First-principles data

* Bi$_3$Br$_2$NaO$_4$(110) surface in Amm2, 7.8 Å film: GGA-PBEsol surface energy σ 0.58 J m⁻²